1. ordered AlSe₀.₅S₀.₅ in P-3m1, 2D slab, 1L nanosheet: PBEsol+D3 formation energy -0.73 eV/atom
2. In2PO5 in P-1: MACE-MPA-0 (machine-learned potential) formation energy -2.02 eV/atom
3. Na6CuAgO4 in R-3: MACE-MPA-0 (machine-learned potential) formation energy -1.11 eV/atom
4. LiAgF4 in P21/c, (001) surface, 4.0 Å film: SevenNet-l3i5 (machine-learned potential) surface energy 0.16 J/m2